Calculated properties

compound	symmetry	system	method	calculated E_g^dir [eV]
monoclinic Al3YN4	Cm	lattice parameters set to InAl3N4 values	DFT (LDA)	3.430